Computed values

## B_Si + H near the HfO2/Si(001) interface, 0.0 Å into the amorphous HfO2 from interface 1, the upper (001) face of Si against HfO2
DFT (r2SCAN) results
remark: one site in one model; the passivant doesn't stay bonded at the defect; not checked against measurements
passivation reaction energy referenced to molecular H2 (EF at Si mid-gap, negative = exothermic): -0.61 eV